DFT results

cubic In4P3Sb (P-43m) / PBEsol / formation enthalpy: -0.13 eV atom⁻¹